At the HSE06 on r2SCAN geometries level, an O atom (bonded to 2 Ga and 1 Zn at 1.83 to 1.96 Å) (the higher in coupling of 2 such) in amorphous Ga-Zn oxide (Ga:Zn = 2:1) (defect-free, quenched sample 8) (remark: such values missed their lab check; a learned potential made the glass) shows an electric quadrupole coupling constant C_Q of the O-17 nucleus of 5.72 MHz.
According to r2SCAN, an O atom (bonded to 3 Ga; 3.15 Å from the defect) at interstitial H (charge -1; as a hydroxyl; nearest metals Ga at 2.3 Å, Ga at 2.8 Å, Ga at 2.8 Å, Ga at 2.8 Å and Ga at 3.2 Å) in amorphous In-Ga-O with In:Ga = 1:5 (remark: such values missed their lab check; a learned potential made the glass; the structure isn't a minimum in HSE06; metals trap two of the electrons, and in HSE06 such forms are almost never as stable as charge +1; the sign means little, as η is near 1) has an electric quadrupole coupling constant C_Q of the O-17 nucleus of 3.26 MHz and an electric field gradient asymmetry parameter of 0.99.
According to LAK on r2SCAN geometries, an O atom (bonded to 1 In, 1 Ga and 1 Zn; 2.78 Å from the defect) at an O vacancy holding one H (charge +1; as H on metal; the missing O was bonded to 1 In, 2 Ga and 1 Zn; nearest metals Ga at 1.8 Å, In at 2.0 Å, Ga at 2.6 Å, Zn at 3.1 Å and Ga at 3.2 Å) in a-InGaZnO (In:Ga:Zn = 3:2:1) (remark: such values missed their lab check; a learned potential made the glass) has an electric quadrupole coupling constant C_Q of the O-17 nucleus of 5.43 MHz.
At the r2SCAN level, an O atom (bonded to 1 In, 1 Ga and 2 Zn; 2.86 Å from the defect) at interstitial H (charge -1; as a hydroxyl; nearest metals Ga at 2.3 Å, Zn at 2.6 Å, In at 2.7 Å, Ga at 2.8 Å and In at 2.8 Å) in a-InGaZnO (In:Ga:Zn = 3:1:2) (remark: such values missed their lab check; a learned potential made the glass; it may ionize in a larger cell; metals trap two of the electrons, and in HSE06 such forms are almost never as stable as charge +1) shows an electric quadrupole coupling constant C_Q of the O-17 nucleus of 1.93 MHz and an electric field gradient asymmetry parameter of 0.73.
According to HSE06 on r2SCAN geometries, an O atom (bonded to 2 Ga and 1 Zn; 3.17 Å from the defect) at an O vacancy holding one H (charge -1; as H on metal; the missing O was bonded to 2 Ga and 1 Zn; nearest metals Ga at 1.2 Å, Ga at 1.7 Å, Zn at 2.7 Å, Ga at 3.5 Å and Zn at 3.6 Å) in amorphous Ga-Zn oxide (Ga:Zn = 1:1) (remark: such values missed their lab check; a learned potential made the glass; metals trap two of the electrons) has an electric quadrupole coupling constant C_Q of the O-17 nucleus of 5.39 MHz.
At the LAK on r2SCAN geometries level, an O atom (neighbours Zn at 1.88 Å (which has 4 O), Zn at 1.89 Å (3 O), Zn at 1.95 Å (4 O), Zn at 2.09 Å (5 O); 2.82 Å from the defect) at interstitial H (charge -1; as H on metal; nearest metals Zn at 1.6 Å, Zn at 1.8 Å, Zn at 3.0 Å, Zn at 3.0 Å and Zn at 3.2 Å) in amorphous Ga-Zn oxide (Ga:Zn = 1:5) (remark: such values missed their lab check; a learned potential made the glass; usually not the lowest form at this charge) shows an electric quadrupole coupling constant C_Q of the O-17 nucleus of 1.12 MHz and an electric field gradient asymmetry parameter of 0.58.
According to HSE06 on r2SCAN geometries, an O atom (bonded to 4 In at 2.13 to 2.30 Å) in amorphous In-Ga-O with In:Ga = 3:1 (pristine structure from quench run 5) (remark: such values missed their lab check; a learned potential made the glass) has an electric quadrupole coupling constant C_Q of the O-17 nucleus of -2.36 MHz.
According to HSE06 on r2SCAN geometries, an O atom (bonded to 1 Ga and 2 Zn; to 1 In, 1 Ga and 2 Zn without the defect; 2.96 Å from the defect) at interstitial H (charge -1; as a hydroxyl; nearest metals Ga at 2.4 Å, Zn at 2.6 Å, In at 3.0 Å, Ga at 3.1 Å and Ga at 3.5 Å) in amorphous In-Ga-Zn oxide (In:Ga:Zn = 1:2:1) (remark: such values missed their lab check; a learned potential made the glass; it may ionize in a larger cell; metals trap two of the electrons, and in HSE06 such forms are almost never as stable as charge +1; the sign means little, as η is near 1) has an electric quadrupole coupling constant C_Q of the O-17 nucleus of 4.82 MHz.
According to r2SCAN, an O atom (bonded to 4 In; 3.05 Å from the defect) at interstitial H (charge +1; as a hydroxyl; nearest metals Zn at 2.4 Å, In at 2.6 Å, In at 2.8 Å, In at 2.9 Å and In at 3.0 Å) in amorphous In-Zn-O with In:Zn = 2:1 (remark: such values missed their lab check; a learned potential made the glass; the structure isn't a minimum in HSE06) has an electric quadrupole coupling constant C_Q of the O-17 nucleus of 3.33 MHz and an electric field gradient asymmetry parameter of 0.50.
At the r2SCAN level, an O atom (bonded to 3 Ga; 3.20 Å from the defect) at interstitial H (charge -1; as a hydroxyl; nearest metals Ga at 2.4 Å, Ga at 2.7 Å, Ga at 2.7 Å, Zn at 2.7 Å and Zn at 2.7 Å) in amorphous In-Ga-Zn oxide (In:Ga:Zn = 1:3:2) (remark: such values missed their lab check; a learned potential made the glass; metals trap two of the electrons, and in HSE06 such forms are almost never as stable as charge +1; includes a lasting rearrangement of the glass) shows an electric quadrupole coupling constant C_Q of the O-17 nucleus of 5.45 MHz and an electric field gradient asymmetry parameter of 0.33.
At the r2SCAN level, an O atom (bonded to 3 Ga at 1.87 to 2.02 Å) in amorphous In-Ga-O with In:Ga = 1:2 (pristine structure from quench run 6) (remark: such values missed their lab check; a learned potential made the glass) shows an electric quadrupole coupling constant C_Q of the O-17 nucleus of 5.34 MHz and an electric field gradient asymmetry parameter of 0.44.
According to r2SCAN, an O atom (bonded to 1 In and 2 Zn at 1.89 to 2.07 Å) in amorphous In-Ga-Zn oxide (In:Ga:Zn = 2:1:3) (defect-free, quenched sample 5) (remark: such values missed their lab check; a learned potential made the glass) has an electric quadrupole coupling constant C_Q of the O-17 nucleus of 4.08 MHz and an electric field gradient asymmetry parameter of 0.86.
At the HSE06 on r2SCAN geometries level, an O atom (bonded to 2 In and 2 Zn; to 3 In and 2 Zn without the defect; 3.07 Å from the defect) at an O vacancy (charge 0; the missing O was bonded to 2 In and 1 Zn; nearest metals In at 1.6 Å, Zn at 1.6 Å, In at 2.1 Å, Zn at 2.9 Å and Zn at 3.2 Å) in amorphous In-Zn-O with In:Zn = 1:2 (remark: such values missed their lab check; a learned potential made the glass) shows an electric quadrupole coupling constant C_Q of the O-17 nucleus of -1.91 MHz.
According to r2SCAN, an O atom (bonded to 3 In at 2.11 to 2.13 Å) in amorphous In-Zn-O with In:Zn = 1:1 (pristine structure from quench run 5) (remark: such values missed their lab check; a learned potential made the glass) has an electric quadrupole coupling constant C_Q of the O-17 nucleus of 3.57 MHz and an electric field gradient asymmetry parameter of 0.27.
At the LAK on r2SCAN geometries level, an O atom (bonded to 2 Ga and 1 Zn; 2.87 Å from the defect) (the lower in coupling of 2 such) at an O vacancy holding one H (charge +1; as H on metal; the missing O was bonded to 1 Ga and 3 Zn; nearest metals Ga at 1.8 Å, Zn at 2.0 Å, Zn at 2.3 Å, Zn at 2.8 Å and Ga at 3.4 Å) in a-InGaZnO (In:Ga:Zn = 1:3:6) (remark: such values missed their lab check; a learned potential made the glass) shows an electric quadrupole coupling constant C_Q of the O-17 nucleus of 4.50 MHz.
According to HSE06 on r2SCAN geometries, an O atom (bonded to 3 In; to 4 In without the defect; 3.34 Å from the defect) at an O vacancy with one H 2.6 Å away (charge -1; as H on metal; the missing O was bonded to 4 In; the metals nearest to the vacant site are In at 1.8 Å, In at 2.1 Å, In at 2.3 Å, In at 3.0 Å and In at 3.9 Å) in amorphous In2O3 (remark: such values missed their lab check; a learned potential made the glass; it may ionize in a larger cell; metals trap two of the electrons, and in HSE06 such forms are almost never as stable as charge +1) has an electric quadrupole coupling constant C_Q of the O-17 nucleus of -2.14 MHz.